SnPb4Se2Te3 (space group Imm2), +1.5% isotropic strain within the (010) plane by r²SCAN → electron band mass 0.16 mₑ
Mg2MoO5 (space group Cmcm) by TASK → hole effective mass (harmonic mean over directions) 1.805 mₑ
ordered In0.5Ga0.5S0.5Te0.5 (space group R3m) by TM → hole effective mass (harmonic mean over directions) 0.304 mₑ
KIBr2 (space group P6_3/mmc) by PBEsol → electron band mass 0.69 mₑ
Ag2Ba3Sb4 (space group C2/m) by optB88-vdW (remark: doubtful: it includes the strain energy of another functional's geometry) → formation energy -0.70 eV per atom
SnNiCu2 (space group R3m), at 5 GPa by r²SCAN → volumetric strain -3.134 %
Al2W (space group P6_422), at 6 GPa by EAM (force field) → volume 15.8 A^3/atom
CdZnCsBO3Cl2 (space group R3), at 0.5 GPa by HSE06 → lattice parameter a 5.141 Å, lattice parameter c 29.28 Å, mass density 3.273 g/cm^3, mean nearest-neighbour distance 1.976 Å
Ge3Si4C3 (space group R3m), at 1.5 GPa by GFN1-xTB (tight binding) → average DOS within approximately ±0.2 eV of the Fermi level 0.118 states/eV per atom
La2TiN2Se2 (space group I4/mmm), on the lattice of La2ZrN2Se2 by HSE06 → calculated VBM–CBM gap 0.96 eV
AgZn2GaO4 (space group Fmm2) by PBEsol (remark: doubtful: it relaxed to a cell whose proportions differ from the given one's by over 8%) → average DOS within approximately ±0.4 eV of the Fermi level 0.307 states/eV per atom
HfRhP (space group Pnma), -1.5% biaxial strain in the (001) plane by PBEsol+DMFT → long-time d-shell moment in the paramagnet (maximum over sites) 0.023 μB, largest instantaneous d-electron local moment 1.189 μB, quasiparticle mass enhancement factor m*/mb 1.042
Sn2AuPt9 (space group P4/mmm) by r2SCAN+rVV10+SOC → average DOS within approximately ±0.4 eV of the Fermi level 0.722 states/eV per atom
iron(III) iodide (space group R-3), at the lattice parameters of RuI3 by rVV10 → average DOS within approximately ±0.2 eV of the Fermi level 1.504 states/eV per atom, spin polarization near the Fermi level -15.69 %, largest local magnetic moment (spin contribution) 3.432 μB
ordered Zn2Si0.5Ge0.5O4 (space group C2/m) by HSE06+BSE → reflectance at 589 nm 10.49 %, 589 nm refractive index 1.958
NiCoZr2Si2 (space group C2/m), +0.75% axial strain in the [100] direction by PBEsol → volume 14.5 A^3/atom